{"formula": "rhombohedral Zn3HgTe4", "sg": "R3m", "xc": "r²SCAN", "cell length a [Å]": 4.397, "c-axis lattice parameter [Å]": 43.29}
{"formula": "rhombohedral double perovskite TaBiBa2O6", "case": "cesium substituting for barium, 1/8 substitution", "xc": "r²SCAN", "cell length a [Å]": 6.089, "c-axis lattice parameter [Å]": 14.77, "⟨d⟩ from the doped site to its 3 NNs [Å]": 3.056, "change in cell volume per atom [%]": 0.186}
{"formula": "Hf6CoSe2", "sg": "P31m", "xc": "r²SCAN", "cell length a [Å]": 7.436, "c-axis lattice parameter [Å]": 3.495}
{"formula": "orthorhombic RuB2", "sg": "Pmmn", "case": "phosphorus substituting for boron, 1/16 substitution", "xc": "r²SCAN", "cell length a [Å]": 2.913, "lattice constant b [Å]": 4.714, "c-axis lattice parameter [Å]": 4.064, "⟨d⟩ from the doped site to its 3 NNs [Å]": 2.041, "change in cell volume per atom [%]": 3.749}